Calculated properties

Within harmonic transition-state theory on optB88-vdW//rev-vdW-DF2, CH3CO* → CH2CO* + H* on Pt(111) (remark: the same calculation in rev-vdW-DF2 missed its lab check on barriers) is found to have a log10 of the forward rate constant in s⁻¹ at 200 °C of 3.3, a log10 of the forward rate constant in s⁻¹ at 300 °C of 5.0, a log10 of the forward rate constant in s⁻¹ at 400 °C of 6.3 and a base-10 logarithm of the per-site reverse rate constant in s⁻¹ at 300 °C and unit coverages of 4.8.
the reaction SiH3CH3* → SiH2CH3* + H* on Si-terminated MnP-type RhSi(011) (axes b < a < c) precovered with 8.8 CH3 per nm² (surface cell area 1.58 nm²) was studied in harmonic transition-state theory on rev-vdW-DF2 (remark: this method missed its lab check on clean surfaces' barriers; the layer rearranges into a lower form than its reference; the layer has a lower arrangement that the search missed; the barrier may be too high, as the path starts above the reactants' lowest state; counts from the reactant's rearranged layer; the top may be too high, as its layer is in a higher form than the reactant's; the search may have missed a lower arrangement of the layer), where its log10 of the forward rate constant in s⁻¹ at 200 °C equals -3.1, its log10 of the forward rate constant in s⁻¹ at 300 °C equals -0.8 and its log10 of the forward rate constant in s⁻¹ at 400 °C equals 0.7.
Within LC-ωPBE-D3(BJ)/SMD//B3LYP-D4, rupture of the Si–O linkage of SiF3-OSi(OH)3 (a molecular model of SiO2) in water on attack by HO2⁻ (whose O–O linkage stays intact) (3 additional explicit water molecules, 1 M etchant, associative mechanism) (remark: this method missed its lab check; the change with temperature is unreliable) is found to have a log10(k_Eyring/s⁻¹) per bond at 80 °C with 1 mol/L etchant of 6.2.
Os diffusion via vacancies in orthorhombic MoN (molybdenum mononitride) in Pnma, no. 62 (Mo-site substitution plus Mo vacancy, b < c < a cell convention) was studied in r²SCAN, where its net Bader charge of the Os atom in the transition state equals 1.14 e, its magnetic moment of Os at the transition state equals 0.03 Bohr magnetons, its relaxation volume at the saddle point equals -1.9 Å^3, its shortest Os-N interatomic distance at the saddle point equals 2.10 Å and its shortest Os-Mo interatomic distance at the saddle point equals 2.67 Å.
MoCl5 adsorbed on Ge(100)-(2×1), with one Cl on each dimer atom (coverage 0.78 per nm², intact) was studied in HSE06-D3//r2SCAN+rVV10 (remark: not checked against measurements), where its binding energy to the surface (negative if bound) equals -0.52 eV.
gaseous GaCl(PH3) (name: chloro(phosphine)gallium) was studied in G0W0@ωB97X-D3(BJ)//ωB97X-D3(BJ), where its binding energy of occupied level 1, counted from the highest, with levels of like energy grouped equals 9.1 eV.
Within PBEsol on HSE06 geometries, an O vacancy (charge +2; 1.0 Å into the amorphous Al2O3 from the interface; nearest its centre are O at 2.1 Å, Al at 2.2 Å and Al at 2.2 Å) in a stack of amorphous Al2O3 layer on beta-Ga2O3(-201) (remark: atoms' shifts narrowly missed their lab check; one small model of the interface; the glass has partly ordered) is found to have a defect-induced initial-state O 1s CLS of a single atom at 3.2 Å from the centre of the defect of 0.55 eV, a defect-induced initial-state O 1s CLS of a single atom at 3.4 Å from the centre of the defect of 0.82 eV, a defect-induced initial-state O 1s CLS of a single atom at 3.5 Å from the centre of the defect of 0.72 eV, a defect-induced initial-state Ga 2p CLS of a single atom at 3.5 Å from the centre of the defect of 0.81 eV and a defect-induced initial-state Ga 2p CLS of a single atom at 3.6 Å from the centre of the defect of 0.52 eV.
Within r²SCAN, Mn solute at the Ru(0001)∥bcc-Ta(110) CSL interface (most stable site, one solute atom per 0.76 nm², matched at 6:5 surface cells, rotated by 19.5°, Ta strained by 0.2% and -1.8%) (remark: an idealized interface, with no sites tried inside the Ta) is found to have a minimum Mn-Ru distance from the solute of 2.61 Å, a net Bader charge of the Mn solute of 0.71 e, a Hirshfeld magnetic moment on the Mn solute atom of 3.19 Bohr magnetons and a V_Voronoi of the Mn solute of 13.6 Å^3.
Within r2SCAN+rVV10, Mg_4 on Si(100)-(2×1) fully terminated by H at one H per dimer atom (minimum-energy configuration found, non-reacted with the surface) (remark: this method missed its lab check; the intact adatom is only metastable; rests on an intact structure that is metastable against reacting with the surface) is found to have an E_b/n relative to isolated adatoms (positive = attractive) of 0.33 eV and a ΔE for detaching one adatom to infinite separation on the surface of 0.59 eV.
Within HSE06 ΔSCF, a Ga atom (bonded to 4 O at 1.80 to 1.88 Å; bonded to the added O; 2.9 Å into the amorphous InGaZnO4 from the interface) at interstitial O (charge 0; 1.7 Å into the amorphous InGaZnO4 from the interface) in a stack of amorphous SiO2 on amorphous InGaZnO4 (remark: atoms' shifts narrowly missed their lab check; one small model of the interface) is found to have a ΔBE (Ga 2p, same atom, with defect minus without) of -0.04 eV.
Within rev-vdW-DF2, MoBr4 adsorbed on Si-terminated tetragonal MoSi2(112) precovered with 5.6 I per nm² (1.24 nm² cell) (remark: this method missed its lab check on clean surfaces; the surface itself rearranges; the layer rearranges into a higher form than its reference, and a lower one may exist; the search may have missed a lower arrangement of the layer) is found to have a ΔE_ads (negative for stable adsorption) of -0.41 eV.
Within r2SCAN+rVV10, a parallel bilayer of MoSi2N4 with its upper layer shifted 1/6 of the cell's long diagonal from AbBcBbA AbBcBbA stacking (at +2% biaxial strain, sites lettered from the bottom, anions in capitals, AbBcBbA BcCaCcB is at 1/3) (remark: not checked against measurements) is found to have an energy relative to AbBcBbA BcCaCcB stacking of 43.00 meV per unit cell, an interlayer spacing d (between the facing atomic planes) of 3.272 Å and a potential step (top vacuum minus bottom vacuum) of 30.5 mV.